Calculated properties

hexagonal Mn2Be3Ge in #194
functional: r2SCAN
volume: 10.6 Å³/atom

orthorhombic LuNi4Si in #65
functional: r2SCAN
net magnetic moment: 0.00 μB/atom

hexagonal LiLa3As2Te3 in #193
functional: PBE
volume: 26.8 Å³/atom

Ag2TeI6 in C2
functional: r2SCAN
density: 4.98 g/cm³
energy above competing phases: 47 meV/atom
cohesive energy: 1.90 eV/atom

tetragonal SnSiO4 in #141
functional: PBE
density: 5.31 g/cm³
energy above competing phases: 173 meV/atom
cohesive energy: 5.40 eV/atom

orthorhombic K2PdAs2 in #63, start: HSE06
functional: GW (G0W0 from HSE06)
theoretical band gap: 1.50 eV

tetragonal SrLaFeO4 in #123
functional: r2SCAN+U
net magnetic moment: 0.00 μB/atom

CsCl-type NiBe
functional: derived from r2SCAN and from the RPA on formation and cohesion (on PBE's orbitals)
correction by the RPA to the formation energy: 0.03 eV per atom

LiYbO2 in I41/amd
functional: r2SCAN
formation energy: -2.91 eV/atom

cubic ScHf2 in #227
functional: PBE
largest atomic moment: 0.38 μB
magnetisation: 0.28 T
size of the spin polarisation at Fermi level: 54 %
lead of parallel spins over the best other order: 6 meV per magnetic atom

orthorhombic LaOS in #64
functional: r2SCAN
bulk modulus: 93 GPa

CsCl-type LiAg in Pm-3m
functional: r2SCAN
formation energy: -0.16 eV/atom